{"compound": "In₃Pd₂Sr₂(001)", "space_group": "C2/m, monoclinic", "system": "slab thickness = 7.0 Å", "method": "r2SCAN", "surface energy [J/m²]": 0.92}
{"compound": "Ru₆Mo(100)", "space_group": "C2/m, monoclinic", "system": "slab thickness = 8.4 Å", "method": "PBEsol", "surface energy [J/m²]": 3.37}
{"compound": "InCaF₆(001)", "space_group": "Fm3̄m, cubic", "system": "slab thickness = 8.6 Å", "method": "LDA", "remark": "doubtful: it includes the strain energy of another functional's geometry", "surface energy [J/m²]": 0.41}
{"compound": "Ni₄PdFe(100)", "space_group": "C2/m, monoclinic", "system": "slab thickness = 11.3 Å", "method": "HSE06", "remark": "doubtful: it includes the strain energy of another functional's geometry", "surface energy [J/m²]": 1.76}